DFT results

formula	system	functional	remark	result
oxygen vacancy with incorporated fluorine near the interface between amorphous Al2O3 and the amorphous InGaZn4O7 beneath it	in the amorphous Al2O3, 1.9 Å away from interface 1	r²SCAN	one site in one model; a lower structure may be missing; not checked against measurements	ΔE of the passivation reaction with F2 molecules as reference, EF = midgap of a-InGaZn4O7 (ΔE < 0 exothermic) -3.59 eV; passivation reaction energy at the midgap Fermi level of amorphous InGaZn4O7, HF consumed and 1/2 H2 formed (negative if exothermic) -0.77 eV
a Si dangling bond (backed by two Si and one Ge) with added F near the interface of HfO2/SiO2 on Si0.5Ge0.5(001) strained to Si	0.6 Å into the Si0.5Ge0.5 from interface 1, the upper (001) face of Si0.5Ge0.5 against SiO2	HSE06	one site in one model; the site was built around H, so may be tight; a lower structure may be missing; not checked against measurements	passivation reaction energy relative to F2 molecules, with the Fermi level at Si0.5Ge0.5 midgap (negative if exothermic) -4.83 eV; passivation reaction energy (negative if exothermic) from HF, releasing 1/2 H2 (Fermi level at mid-gap of Si0.5Ge0.5) -1.93 eV
oxygen vacancy with incorporated fluorine near the interface between amorphous Al2O3 and the amorphous InGaZnO4 beneath it	in the amorphous InGaZnO4, 0.2 Å away from interface 1	r²SCAN	one site in one model; a lower structure may be missing; not checked against measurements	ΔE of the passivation reaction with F2 molecules as reference, EF = midgap of a-InGaZnO4 (ΔE < 0 exothermic) -3.75 eV; passivation reaction energy at the midgap Fermi level of amorphous InGaZnO4, HF consumed and 1/2 H2 formed (negative if exothermic) -0.93 eV
a Si dangling bond (backed by three C) with added F near the interface of SiO2 on 4H-SiC(11-20)	0.8 Å into the 4H-SiC from interface 2	HSE06	one site in one model; the site was built around H, so may be tight; a lower structure may be missing; not checked against measurements	passivation reaction energy Er w.r.t. F2 molecules, with the Fermi energy at the centre of the 4H-SiC band gap (negative values exothermic) -4.95 eV; passivation reaction energy (negative if exothermic) from HF, releasing 1/2 H2 (Fermi level at mid-gap of 4H-SiC) -2.05 eV
regular Si-Si bond with added F near the interface of SiO2 on Si(001)	in the amorphous SiO2, 0.2 Å away from interface 2	HISS	one site in one model; not checked against measurements	E(products) − E(reactants) for passivation by atom exchange with molecular F2, with εF at silicon midgap -3.02 eV; reaction energy for passivation by HF with release of 1/2 H2 (EF at Si mid-gap, negative = exothermic) 0.02 eV
O vacancy with added F near the interface of HfO2/SiO2 on Si0.75Ge0.25(001) strained to Si	in amorphous SiO2 on top of Si0.75Ge0.25(001), 0.1 Å away from their boundary, interface 1	HISS	one site in one model; not checked against measurements	passivation reaction energy relative to F2 molecules, with the Fermi level at Si0.75Ge0.25 midgap (negative if exothermic) -3.55 eV; passivation reaction energy (negative if exothermic) from HF, releasing 1/2 H2 (Fermi level at mid-gap of Si0.75Ge0.25) -0.51 eV
Ge dangling bond (backed by two O and one Ge) with added F near the interface of GeO2 on Ge(001) (model 2)	in the amorphous GeO2, 1.2 Å away from interface 1	HISS	one site in one model; the site was built around H, so may be tight; a lower structure may be missing; not checked against measurements	E(products) − E(reactants) for passivation by atom exchange with molecular F2, with εF at germanium midgap -4.18 eV; reaction energy for passivation by HF with release of 1/2 H2 (EF at Ge mid-gap, negative = exothermic) -1.14 eV
near-interfacial V_O defect containing 2 added F atoms, a-HfO2 on a-InGa3Zn2O8	in the amorphous HfO2, 2.0 Å away from interface 1	HISS	one site in one model; includes a wider rearrangement of the stack; a lower structure may be missing; not checked against measurements	ΔE of the passivation reaction with F2 molecules as reference, EF = midgap of a-InGa3Zn2O8 (ΔE < 0 exothermic) -4.17 eV; passivation reaction energy (negative if exothermic) from 2 HF, releasing H2, Fermi level at mid-gap of amorphous InGa3Zn2O8 1.92 eV
V_O–F complex near the a-Al2O3/bixbyite In2O3(001) interface	in the amorphous Al2O3, 1.2 Å away from interface 1	HISS	one site in one model; a lower structure may be missing; not checked against measurements	reaction energy ΔE for passivation with a reservoir of F2 molecules and the Fermi level in the middle of the bixbyite In2O3 band gap (exothermic if ΔE < 0) -3.45 eV; passivation reaction energy (negative if exothermic) from HF, releasing 1/2 H2 (Fermi level at mid-gap of bixbyite In2O3) -0.41 eV
model 2 of the a-SiO2/a-InGaZnO4 interface with a nearby O vacancy and added F	in the amorphous SiO2, 1.8 Å away from interface 2	HSE06	one site in one model; not checked against measurements	ΔE of the passivation reaction with F2 molecules as reference, EF = midgap of a-InGaZnO4 (ΔE < 0 exothermic) -3.94 eV; passivation reaction energy at the midgap Fermi level of amorphous InGaZnO4, HF consumed and 1/2 H2 formed (negative if exothermic) -1.03 eV
oxygen vacancy with incorporated fluorine near the interface between amorphous HfO2 and the amorphous InGaZnO4 beneath it	in the amorphous InGaZnO4, 0.8 Å away from interface 1	HISS	one site in one model; a nearby site is lower; a lower state of another sort isn't counted; includes a wider rearrangement of the stack; a lower structure may be missing; not checked against measurements	ΔE of the passivation reaction with F2 molecules as reference, EF = midgap of a-InGaZnO4 (ΔE < 0 exothermic) -1.81 eV; passivation reaction energy at the midgap Fermi level of amorphous InGaZnO4, HF consumed and 1/2 H2 formed (negative if exothermic) 1.23 eV
Si dangling bond with two Si back bonds and one O back bond near the Si(001)/HfO2 interface after F addition	0.5 Å into the silicon from its upper (001) interface with HfO2 (interface 1)	HISS	one site in one model; the site was built around H, so may be tight; a lower structure may be missing; not checked against measurements	E(products) − E(reactants) for passivation by atom exchange with molecular F2, with εF at silicon midgap -5.57 eV; reaction energy for passivation by HF with release of 1/2 H2 (EF at Si mid-gap, negative = exothermic) -2.53 eV
Ge_db + F (site back-bonded to three Ge) near the interface of a HfO2 film on a Ge(001) substrate	0.6 Å inside the Ge from interface 2, where its bottom (001) surface meets HfO2	r²SCAN	one site in one model; the site was built around H, so may be tight; a lower structure may be missing; the passivant also bonds to other atoms; not checked against measurements	E(products) − E(reactants) for passivation by atom exchange with molecular F2, with εF at germanium midgap -3.80 eV; reaction energy for passivation by HF with release of 1/2 H2 (EF at Ge mid-gap, negative = exothermic) -0.99 eV
oxygen vacancy with incorporated fluorine near the interface between amorphous HfO2 and the amorphous InGaZn4O7 beneath it	in the amorphous InGaZn4O7, 6.7 Å away from interface 1	r²SCAN	one site in one model; a lower structure may be missing; not checked against measurements	ΔE of the passivation reaction with F2 molecules as reference, EF = midgap of a-InGaZn4O7 (ΔE < 0 exothermic) -2.87 eV; passivation reaction energy at the midgap Fermi level of amorphous InGaZn4O7, HF consumed and 1/2 H2 formed (negative if exothermic) -0.05 eV
oxygen vacancy with incorporated fluorine near the interface between amorphous Al2O3 and the amorphous In3GaZn2O8 beneath it	in the amorphous In3GaZn2O8, 0.6 Å away from interface 2	HISS	one site in one model; a lower structure may be missing; not checked against measurements	ΔE of the passivation reaction with F2 molecules as reference, EF = midgap of a-In3GaZn2O8 (ΔE < 0 exothermic) -4.20 eV; passivation reaction energy at the midgap Fermi level of amorphous In3GaZn2O8, HF consumed and 1/2 H2 formed (negative if exothermic) -1.16 eV
near-interfacial V_O defect containing 2 added F atoms, a-HfO2 on a-In2O3	in the amorphous HfO2, 5.4 Å away from interface 1	r²SCAN	one site in one model; a nearby site is lower; a lower state of another sort isn't counted; a lower structure may be missing; not checked against measurements	ΔE of the passivation reaction with F2 molecules as reference, EF = midgap of a-In2O3 (ΔE < 0 exothermic) -6.63 eV; passivation reaction energy (negative if exothermic) from 2 HF, releasing H2, Fermi level at mid-gap of amorphous In2O3 -1.00 eV
As dangling bond (backed by one Al, one Ga and one In) with added F near the interface of Al2O3 on As-terminated In0.5Ga0.5As(001)	depth 0.8 Å in In0.5Ga0.5As from interface 2, between its lower As-terminated (001) face and Al2O3	r²SCAN	one site in one model; the defect moves or rebonds away from this site; the site was built around H, so may be tight; a lower structure may be missing; the passivant doesn't stay bonded at the defect; not checked against measurements	passivation reaction energy relative to F2 molecules, with the Fermi level at In0.5Ga0.5As midgap (negative if exothermic) -3.76 eV; passivation reaction energy (negative if exothermic) from HF, releasing 1/2 H2 (Fermi level at mid-gap of In0.5Ga0.5As) -0.95 eV
Si dangling bond with two Si back bonds and one O back bond near the Si(001)/Al2O3 interface after F addition	0.6 Å into the silicon from its upper (001) interface with Al2O3 (interface 1)	HISS	one site in one model; the site was built around H, so may be tight; a lower structure may be missing; not checked against measurements	E(products) − E(reactants) for passivation by atom exchange with molecular F2, with εF at silicon midgap -5.25 eV; reaction energy for passivation by HF with release of 1/2 H2 (EF at Si mid-gap, negative = exothermic) -2.21 eV
Ge_db + F (site back-bonded to three Ge) near the interface of an Al2O3 film on a Ge(001) substrate	0.5 Å inside the Ge from interface 2, where its bottom (001) surface meets Al2O3	HISS	one site in one model; the site was built around H, so may be tight; a lower structure may be missing; the defect moves or rebonds away from this site; not checked against measurements	E(products) − E(reactants) for passivation by atom exchange with molecular F2, with εF at germanium midgap -3.47 eV; reaction energy for passivation by HF with release of 1/2 H2 (EF at Ge mid-gap, negative = exothermic) -0.43 eV
N dangling bond (back-bonded to two Si atoms) with added F near the Si4O5N2/Si(001) interface	in the amorphous Si4O5N2, 3.7 Å away from interface 2	HSE06	one site in one model; the site was built around H, so may be tight; a lower structure may be missing; not checked against measurements	E(products) − E(reactants) for passivation by atom exchange with molecular F2, with εF at silicon midgap -1.44 eV; reaction energy for passivation by HF with release of 1/2 H2 (EF at Si mid-gap, negative = exothermic) 1.47 eV
an O vacancy with added 2 F near the interface of orthorhombic Hf0.5Zr0.5O2(100) on amorphous SiO2	0.3 Å into the orthorhombic Hf0.5Zr0.5O2 from interface 1	HISS	one site in one model; the defect moves or rebonds away from this site; not checked against measurements	passivation reaction energy (negative if exothermic) exchanging atoms with F2 molecules (Fermi level at mid-gap of orthorhombic Hf0.5Zr0.5O2) -6.90 eV; passivation reaction energy (negative if exothermic) from 2 HF, releasing H2 (Fermi level at mid-gap of orthorhombic Hf0.5Zr0.5O2) -0.82 eV
O vacancy with added F near the interface of amorphous Al2O3 on β-Ga2O3(-201)	1.1 Å into the β-Ga2O3 from interface 1	HISS	one site in one model; not checked against measurements	passivation reaction energy (negative if exothermic) exchanging atoms with F2 molecules (Fermi level at mid-gap of β-Ga2O3) -4.89 eV; passivation reaction energy (negative if exothermic) from HF, releasing 1/2 H2 (Fermi level at mid-gap of β-Ga2O3) -1.85 eV
oxygen vacancy with incorporated fluorine near the interface between amorphous HfO2 and the amorphous In3GaZn2O8 beneath it	in the amorphous In3GaZn2O8, 0.5 Å away from interface 1	HISS	one site in one model; a lower structure may be missing; not checked against measurements	ΔE of the passivation reaction with F2 molecules as reference, EF = midgap of a-In3GaZn2O8 (ΔE < 0 exothermic) -4.42 eV; passivation reaction energy at the midgap Fermi level of amorphous In3GaZn2O8, HF consumed and 1/2 H2 formed (negative if exothermic) -1.38 eV